{"compound": "(1 0 0)-oriented Si5C2Ge3 surface", "space_group": "No. 119", "system": "film 7.2 angstroms in thickness", "method": "DFT (PBEsol)", "surface energy σ [J m-2]": 1.10}
{"compound": "wurtzite AlN", "system": "neutral H in an interstitial position (H_{i}), simulation box of 36 atoms", "method": "rSCAN", "net spin magnetisation per cell [Bohr magnetons]": 1, "highest spin moment of any atom [Bohr magnetons]": 0.300}
{"compound": "CdI2-type HfSe2", "system": "two-dimensional structure, 4L", "method": "DFT (PBE)", "calculated band gap [eV]": 0.34, "experiment": "bulk HfSe2 (P-3m1): band gap = 1.1 eV"}
{"compound": "(10-10)-oriented CrMnTe2 surface", "space_group": "No. 164", "system": "film 3.5 angstroms in thickness", "method": "DFT (PBE)", "average DOS within approximately ±0.2 eV of the Fermi level [states/eV per atom]": 0.657, "spin polarisation in the vicinity of the Fermi level [%]": -7.57, "highest spin moment of any atom [Bohr magnetons]": 4.122}
{"compound": "(0 0 1)-oriented SrHfO3 surface", "space_group": "No. 62", "system": "film 11.5 angstroms in thickness", "method": "DFT-LDA", "VBM depth below vacuum [eV]": 6.13}
{"compound": "Zr2CS MAX phase", "method": "r2SCAN meta-GGA", "average DOS within approximately ±0.2 eV of the Fermi level [states/eV per atom]": 0.192}
{"compound": "(1 1 1)-oriented Sn surface", "space_group": "No. 225", "system": "film 16.4 angstroms in thickness", "method": "DFT (PBEsol)", "E_vac − E_F [eV]": 4.15, "experiment": "Sn (I41/amd): work function = 4.4 eV (W0 in W = W0 + alpha T, extrapolated to 0 K, thermionic emission)"}
{"compound": "CoAsS", "space_group": "No. 198", "method": "HSE06 hybrid DFT", "calculated band gap [eV]": 1.68, "experiment": "CoAsS (cobaltite, Pca21): band gap = 0.5 eV"}
{"compound": "KFe2As2", "space_group": "No. 139", "system": "neutral Fe vacancy (V_{Fe}), pure-element reservoirs, 25-atom supercell", "method": "DFT (PBEsol)", "formation enthalpy [eV]": 0.96}
{"compound": "A15 Nb3Pb", "system": "neutral H in an interstitial position (H_{i}), simulation box of 32 atoms", "method": "DFT (PBE)", "remark": "doubtful", "average DOS within approximately ±0.4 eV of the Fermi level [states/eV per atom]": 0.954}
{"compound": "(1 0 1)-oriented Li4WO4 surface", "space_group": "No. 87", "system": "film 8.7 angstroms in thickness", "method": "DFT (PBEsol)", "VBM depth below vacuum [eV]": 2.18}
{"compound": "Ge2PBr", "system": "Se at the Br position (Se_{Br}) in a sheet, 1 of 8 replaced", "method": "DFT (PBE)", "calculated maximum gap around the Fermi energy [eV]": 0.904, "calculated electronic gap between occupied and empty levels [eV]": 0.000}
{"compound": "Sn2Si3CGe4", "space_group": "No. 44", "method": "DFT (PBE)", "average DOS within approximately ±0.4 eV of the Fermi level [states/eV per atom]": 0.143}
{"compound": "MgCuAl2", "space_group": "Cmcm", "system": "(001) surface, 3.5 Å film", "method": "BLYP", "remark": "doubtful: it includes the strain energy of another functional's geometry", "surface energy σ [J m-2]": 1.06}
{"compound": "(1 0 0)-oriented alpha-LiFeO2-type LiInO2 surface", "system": "film 6.5 angstroms in thickness", "method": "DFT (PBEsol)", "CBM depth below vacuum [eV]": 3.64}
{"compound": "(1 0 0)-oriented VNbO4 surface", "space_group": "No. 119", "system": "film 5.8 angstroms in thickness", "method": "DFT (PBE)", "surface energy σ [J m-2]": 0.67}